Computed values

vdW-DF-C09 run on AuNi2Sn (I4/mmm, tetragonal) finished: density of states within about 0.4 eV of the Fermi level = 0.581 states/eV per atom
mBJ run on BaCl2O8 (Fddd, orthorhombic), neutral H(i) center, 44-atom cell finished: net spin moment of the cell = 1 μB, largest spin moment on one atom = 0.655 μB
HSE06 run on Ni5PPt6(001) slab (Immm, orthorhombic), 17.2 Å film finished: density of states within about 0.2 eV of the Fermi level = 0.297 states/eV per atom, spin polarisation near the Fermi level = -22.67 %, largest spin moment on one atom = 1.450 μB
r2SCAN+rVV10 run on WAs (I41md), (110) surface, 3.5 Å film (remark: doubtful: it includes the strain energy of another functional's geometry) finished: surface energy = 1.66 J/m2
r2SCAN run on ordered Ga0.5Al0.5P0.75Sb0.25 (Amm2, orthorhombic), Sn(Sb) center, 1 in 4 finished: lattice constant a = 3.920 Å, lattice constant b = 8.026 Å, lattice constant c = 11.38 Å, mean distance from the doped site to its 4 nearest neighbours = 2.562 Å, change in volume per atom = -0.095 %
TM run on TiCoGe (P31m), Pd substituting for Ge (next to 3 Co and 6 Ti), 1 in 9 (remark: doubtful: it includes the strain energy of another functional's geometry) finished: substitution energy = 1.94 eV
SevenNet-l3i5 (machine-learned potential) run on PtS3SnTe (P3m1, trigonal), P(S) center (site 2 of 3), 1 in 12 (remark: doubtful: it includes the strain energy of another functional's geometry) finished: substitution energy = 0.03 eV
WC run on M-NbO4Y, H(O) center (4-fold site), 1 in 16 (remark: doubtful: it includes the strain energy of another functional's geometry) finished: substitution energy = 5.32 eV